Computed values

r2SCAN run on Pt₅In (Cmmm) finished: average Bader volume of Pt = 16.6 Å3, average Bader volume of In = 12.5 Å3
r2SCAN run on MnAl5 (P-62m) finished: average Bader volume of Mn = 17.1 Å3, average Bader volume of Al = 14.4 Å3